When LiScBr4 in Cmmm is calculated with PBE+D3(BJ), the D_calc is 3.866 g/cm^3, the mean nearest-neighbour (NN) spacing is 2.630 Å, the length of lattice vector a is 8.703 Å, the unit-cell parameter b is 9.416 Å, the lattice parameter c is 3.895 Å and the mean distance d_avg of the 6 nearest atoms from the Sc site is 2.651 Å.

We ran GGA-PBE on Hf3Pt2Si3 in Cmcm and found that its D_calc is 12.59 g/cm^3, its mean nearest-neighbour (NN) spacing is 2.530 Å, its length of lattice vector a is 3.954 Å, its unit-cell parameter b is 10.28 Å, its lattice parameter c is 13.10 Å and its mean distance d_avg of the 4 nearest atoms from the Pt site is 2.462 Å.

We ran GGA-PBE on tetragonal SrTiO3 in I4/mcm and found that its D_calc is 4.984 g/cm^3, its mean nearest-neighbour (NN) spacing is 2.115 Å, its length of lattice vector a is 5.564 Å, its lattice parameter c is 7.900 Å and its smallest separation between any titanium atom and another atom is 1.973 Å. Experiment gives SrTiO3 (I4/mcm) a = 5.51, c = 7.798 Å (tetragonal, below 105 K). Experiment gives SrTiO3 (Pm-3m) a density of 5.13 g/cm³ (synthetic).

We ran PBE+D3(BJ) on CdI2-type TiTe2 and found that its D_calc is 6.670 g/cm^3, its mean nearest-neighbour (NN) spacing is 2.748 Å, its length of lattice vector a is 3.696 Å, its lattice parameter c is 6.377 Å and its mean distance d_avg of the 6 nearest atoms from the Ti site is 2.748 Å. When it is measured, the density is 6.34 g/cm³ (hexagonal) and a = 3.766, c = 6.491 Å (octahedral coordination).

When Na4H3F in Pm-3m (uniaxial strain ε = +0.5% along [110]) is calculated with GGA-PBEsol, the D_calc is 1.766 g/cm^3, the mean nearest-neighbour (NN) spacing is 2.370 Å, the minimum distance from H to its nearest neighbors is 2.370 Å, the distance from H to its farthest first-shell neighbor is 2.378 Å and the average transverse strain is -0.096 %.

We ran GGA-PBEsol on Ti3W3Al2C4 in P3m1 and found that its D_calc is 9.192 g/cm^3, its mean nearest-neighbour (NN) spacing is 2.214 Å, its length of lattice vector a is 2.992 Å, its lattice parameter c is 18.58 Å and its average distance from the Ti site to its first coordination shell is 2.125 Å.

When Ag2Sn in R-3m is calculated with GGA-PBEsol, the D_calc is 9.510 g/cm^3, the mean nearest-neighbour (NN) spacing is 2.871 Å, the length of lattice vector a is 3.133 Å, the lattice parameter c is 20.61 Å and the mean distance d_avg of the 12 nearest atoms from the Sn site is 3.050 Å.

When CdTe in P63mc is calculated with GGA-PBEsol, the D_calc is 5.885 g/cm^3, the mean nearest-neighbour (NN) spacing is 2.801 Å, the length of lattice vector a is 4.574 Å, the lattice parameter c is 22.43 Å and the mean distance d_avg of the 4 nearest atoms from the Cd site is 2.802 Å. As measured, CdTe (F-43m) has a density of 5.84 g/cm³.

We ran PBE+D3(BJ) on CuBi2ScSe5 in P3m1 and found that its D_calc is 6.847 g/cm^3, its mean nearest-neighbour (NN) spacing is 2.689 Å, its length of lattice vector a is 4.042 Å, its lattice parameter c is 15.79 Å and its mean distance d_avg of the 6 nearest atoms from the Sc site is 2.749 Å.

We ran GGA-PBEsol on CsRbSnF6 in P3m1 and found that its D_calc is 4.600 g/cm^3, its mean nearest-neighbour (NN) spacing is 2.218 Å, its length of lattice vector a is 6.182 Å, its lattice parameter c is 4.920 Å and its mean distance d_avg of the 6 nearest atoms from the Sn site is 1.988 Å.

When TaRuIrCo in Pmmm is calculated with GGA-PBEsol, the D_calc is 16.29 g/cm^3, the mean nearest-neighbour (NN) spacing is 2.664 Å, the length of lattice vector a is 3.762 Å, the unit-cell parameter b is 3.775 Å, the lattice parameter c is 3.828 Å and the mean distance d_avg of the 12 nearest atoms from the Ta site is 2.679 Å.

When NaCoF3 in Cmcm is calculated with GGA-PBEsol, the D_calc is 4.132 g/cm^3, the mean nearest-neighbour (NN) spacing is 2.077 Å, the length of lattice vector a is 2.959 Å, the unit-cell parameter b is 10.23 Å, the lattice parameter c is 7.380 Å and the mean distance d_avg of the 6 nearest atoms from the Co site is 2.029 Å.

When PbFe2HfO6 in R32 is calculated with GGA-PBEsol, the D_calc is 9.161 g/cm^3, the mean nearest-neighbour (NN) spacing is 1.996 Å, the length of lattice vector a is 5.404 Å, the lattice parameter c is 12.76 Å and the mean distance d_avg of the 12 nearest atoms from the Pb site is 2.713 Å.

We ran PBE+D3(BJ) on Al2SeTe2 in R-3m and found that its D_calc is 5.233 g/cm^3, its mean nearest-neighbour (NN) spacing is 2.691 Å, its length of lattice vector a is 3.850 Å, its lattice parameter c is 28.78 Å and its mean distance d_avg of the 6 nearest atoms from the Al site is 2.730 Å.

When Na6CSe in P-6m2 is calculated with GGA-PBEsol, the D_calc is 2.117 g/cm^3, the mean nearest-neighbour (NN) spacing is 2.661 Å, the length of lattice vector a is 4.868 Å, the lattice parameter c is 8.749 Å and the mean distance d_avg of the 11 nearest atoms from the Se site is 3.161 Å.

We ran GGA-PBEsol on Ba3HfSn2O9 in Cmmm and found that its D_calc is 7.630 g/cm^3, its mean nearest-neighbour (NN) spacing is 2.232 Å, its length of lattice vector a is 5.834 Å, its unit-cell parameter b is 17.50 Å, its lattice parameter c is 4.143 Å and its mean distance d_avg of the 5 nearest atoms from the Sn site is 2.065 Å.